Co3Fe5 [P4/mbm] | DFT (r2SCAN) | rigidity modulus: 116 GPa | Young modulus: 294 GPa